Simulation summary

[r2SCAN] PbAuF8 in P1, anion: F: hydrolysis reaction energy ΔE for HF generation = -2.38 eV per H₂O
[r²SCAN+D4] Au(AsF₆)F₂ in P-1, No. 2, anion: F: hydrolysis reaction energy ΔE for HF generation = -0.39 eV per H₂O